At the DD-PBE0 on HSE06 geometries level, substitutional Rh on the Mg site in Mg1 O1 (charge +2, spin 1/2, about D4h symmetry, nucleus: Mg with 6 O at 2.05 to 2.15 Å, 3.03 Å from the atom with the most spin, mean of 4 alike) shows a magnesium-25 quadrupole coupling constant eQV_zz/h of -2.75 MHz and a spin density integrated over the atom's Voronoi cell of 0.002 electrons.